Calculated properties

Q: What does r2SCAN+rVV10 give for the AlIn₃Sb₄(210) surface (space group P4̄3m, no. 215) (top layer Sb, then InAl, from the bulk band edges)?
A: The electron affinity is 3.92 eV.

Q: What does HSE06 hybrid DFT give for the HfSr₂S₄(010) surface (space group Pbam, no. 55) (top layer Sr, then S, from the bulk band edges)?
A: The electron affinity is 3.05 eV.